- ordered Hf₀.₅Zr₀.₅O₂ [#7], pair made of Si substituting for Hf and an O vacancy, on the O sublattice with 2 Hf and 1 Zr neighbours, average bond length 2.11 Å, total magnetization 0 μB for q = +2 and 1 μB for q = +1: r2SCAN (remark: one charge is never the lowest (negative U); the host also self-traps holes; such energies were too low in their lab check) vertical transition energy for radiative hole capture, initial charge state +1 2.20 eV
- monoclinic zirconium dioxide [#14], interstitial C atom, total magnetic moment 0 μB for q = 0 and 1 μB for q = -1, metastable configuration at q = 0: HSE06 (remark: one charge is never the lowest (negative U); such energies were too low in their lab check) vertical photoluminescence energy for electron capture at charge 0 0.15 eV, E_abs for electron photoemission to the conduction band from q = -1 (vertical) 3.09 eV
- sapphire (aluminum oxide), In substituting for Al, total magnetic moment 1 μB for q = +1 and 0 μB for q = 0: DD-r2SCAN (remark: such values missed their lab check) vertical photoluminescence energy for electron capture at charge +1 7.34 eV, E_abs for hole photoemission to the valence band from q = +1 (vertical) 2.81 eV
- monoclinic hafnia [#14], pair made of Ba substituting for Hf and F substituting for O, oxygen site having 3 hafnium neighbours, mean distance 2.08 Å, excess of spin-up over spin-down worth 0 μB at charge +1 and 1 μB at charge 0: r2SCAN (remark: one charge is never the lowest (negative U); such energies were too low in their lab check) vertical photoluminescence energy for electron capture at charge +1 0.38 eV
- 4H-silicon carbide, pair made of P substituting for C and Sc substituting for Si, on the quasi-cubic site of C and the quasi-cubic site of Si, net spin 1 μB at charge +1 and 0 μB at charge 0: DD-r2SCAN (remark: such values missed their lab check) vertical photoluminescence energy for electron capture at charge +1 2.60 eV, E_abs for electron photoemission to the conduction band from q = 0 (vertical) 3.39 eV, vertical transition energy for radiative hole capture, initial charge state 0 0.11 eV, E_abs for hole photoemission to the valence band from q = +1 (vertical) 0.90 eV
- β-silicon nitride, pair made of Al substituting for Si and an interstitial H atom, total magnetic moment 1 μB for q = -1 and 0 μB for q = -2: HSE06 (remark: one charge is never the lowest (negative U); it has rearranged away from the named sites; the pair isn't bound at some charges; such energies were too low in their lab check) vertical photoluminescence energy for electron capture at charge -1 0.86 eV, E_abs for electron photoemission to the conduction band from q = -2 (vertical) 4.65 eV, vertical transition energy for radiative hole capture, initial charge state -2 1.12 eV, E_abs for hole photoemission to the valence band from q = -1 (vertical) 4.90 eV
- c-boron nitride, Fe substituting for B, total magnetic moment 5 μB for q = 0 and 4 μB for q = -1: HISS (remark: such values missed their lab check) vertical photoluminescence energy for electron capture at charge 0 2.77 eV, E_abs for electron photoemission to the conduction band from q = -1 (vertical) 3.63 eV, vertical transition energy for radiative hole capture, initial charge state -1 3.02 eV, E_abs for hole photoemission to the valence band from q = 0 (vertical) 3.88 eV
- hexagonal lanthana, Co substituting for La, total magnetic moment 4 μB for q = 0 and 3 μB for q = -1: DD-r2SCAN (remark: the host also self-traps holes; such values missed their lab check) vertical transition energy for radiative hole capture, initial charge state -1 1.21 eV, E_abs for hole photoemission to the valence band from q = 0 (vertical) 3.86 eV
- monoclinic gallium(III) oxide, pair made of S substituting for O and an O vacancy, 3-fold Ga-coordinated O site (mean distance 1.91 Å) and 3-fold Ga-coordinated O site (mean distance 1.91 Å), total magnetic moment 1 μB for q = +1 and 0 μB for q = 0, metastable configuration for q = 0: HSE06 (remark: one charge is never the lowest (negative U); the host also self-traps holes; such energies were too low in their lab check) vertical transition energy for radiative hole capture, initial charge state 0 1.32 eV, E_abs for hole photoemission to the valence band from q = +1 (vertical) 4.17 eV
- zinc-blende gallium arsenide, interstitial Ru atom, total magnetic moment 0 μB for q = +2 and 1 μB for q = +1: DD-r2SCAN (remark: such values missed their lab check) vertical photoluminescence energy for electron capture at charge +2 0.96 eV, E_abs for electron photoemission to the conduction band from q = +1 (vertical) 1.32 eV, E_abs for hole photoemission to the valence band from q = +2 (vertical) 0.39 eV
- diamond (carbon), pair made of Be on a lattice site and O on a lattice site, total magnetic moment 0 μB for q = 0 and 1 μB for q = -1: HISS (remark: such values missed their lab check) vertical photoluminescence energy for electron capture at charge 0 1.72 eV, E_abs for electron photoemission to the conduction band from q = -1 (vertical) 4.33 eV, vertical transition energy for radiative hole capture, initial charge state -1 1.69 eV, E_abs for hole photoemission to the valence band from q = 0 (vertical) 4.30 eV
- alpha-quartz silica, pair made of Zr substituting for Si and an O interstitial, total magnetic moment 1 μB for q = +1 and 0 μB for q = 0: HISS (remark: it has rearranged away from the named sites; such values missed their lab check) vertical photoluminescence energy for electron capture at charge +1 3.64 eV, E_abs for electron photoemission to the conduction band from q = 0 (vertical) 8.81 eV, vertical transition energy for radiative hole capture, initial charge state 0 0.17 eV, E_abs for hole photoemission to the valence band from q = +1 (vertical) 5.33 eV